{"compound": "AsGa₂In₂P₃", "space_group": "R3m, No. 160", "method": "GGA-PBEsol", "remark": "without LO-TO splitting", "highest zone-center phonon [cm-1]": 458}